Calculated properties

With HSE06, we obtain for LiCsO2Cl [Cm] a formation energy per atom of -1.08 eV per atom. Calculations on ordered Sn0.125Ge0.875 [I-42m] with r2SCAN yield a volume per atom of 24.3 Å³ per atom. With LDA, we obtain for Sc2CS [R3m] (remark: doubtful: the gap is so narrow that the bands may be crossed or inverted) a calculated min. direct gap of 0.480 eV. With M08-HX, we obtain for Rh3P3I5Cl [P31m] a calculated band gap Eg of 3.00 eV. With r²SCAN+rVV10, we obtain for Zn2SrP [I-4m2] an electronic DOS in a window of about ±0.2 eV centered on the Fermi energy of 0.318 states/eV per atom and an average vF of 5.961 10⁵ m/s. With HISS, we obtain for CuNi4Sc [F-43m] (under 4 GPa) an electronic DOS in a window of about ±0.2 eV centered on the Fermi energy of 0.391 states/eV per atom. Calculations on CuCo3Ti4 [Pmmm] (sheared by +1.5% between the [100] and [010] axes) with MVS yield a magnetic moment per atom of 0.21 μB/atom. Calculations on PbSn2Si [P3m1] (under 3 GPa) with LDA yield an electronic DOS in a window of about ±0.2 eV centered on the Fermi energy of 0.139 states/eV per atom. Calculations on WNi4 [I4/mmm] with MACE-MPA-0 (machine-learned potential) yield a softest optical mode frequency at q = 0 (negative if unstable) of 100.0 cm⁻¹. With r2SCAN, we obtain for AuPtSr2 [Amm2] a density of 8.476 g cm⁻³, a nearest-neighbor distance averaged over all atoms of 3.035 angstrom, a lattice parameter a of 4.571 angstrom, a b of 4.267 angstrom, a c-axis lattice parameter of 11.40 angstrom and a mean distance d_avg of the 7 nearest atoms from the Sr site of 3.227 angstrom. With MACE-MPA-0 (machine-learned potential), we obtain for Rh2Ir2RuCuW2 [C222] a polycrystalline shear modulus in the Voigt-Reuss-Hill approximation of 158.2 GPa, a Hill-averaged Young's modulus of 407.0 GPa, a highest Gamma-point phonon wavenumber of the calculated cell of 218.0 cm⁻¹, a mixing enthalpy with respect to I-4m2 WCuIrRh and I-4m2 WRuIrRh of 10.39 meV per atom, an isotropic Poisson ratio (VRH) of 0.286 and a longitudinal sound velocity vl (polycrystalline) of 5.707 km/s. With r²SCAN+rVV10, we obtain for Fe2AsPTe2 [P-1] (remark: doubtful) an effective mass of electrons of 1.09 m₀. Calculations on CaZnGa2Al [I-4m2] (+3% biaxial strain in the (001) plane) with BEEF-vdW yield an electronic DOS in a window of about ±0.2 eV centered on the Fermi energy of 0.273 states/eV per atom and a mean in-plane stress σ∥ (positive = tensile) of 2.912 GPa. Calculations on ordered Sr0.5Ca1.5Bi3 [C2] with PBEsol yield a volume per atom of 32.1 Å³ per atom. With LDA, we obtain for MoN2 [P63/mmc] (+1.6% axial strain in the [1-100] direction) a calculated min. direct gap of 1.302 eV. Calculations on ZrZnO3 [R-3] (keeping the ZnTiO3 lattice) with HSE06 yield a calculated band gap Eg of 5.55 eV.